| crystal | space group | case | method | remark | result |
|---|---|---|---|---|---|
| CoNi3Pd2 | P3m1 | - | TASK | - | magnetization M 0.77 μ_B/atom |
| Tl2VF6 | Fm-3m | +0.8% uniaxial strain along [111] | PBEsol | without LO-TO splitting | highest phonon wavenumber at q = 0 (without LO–TO splitting) 580 1/cm |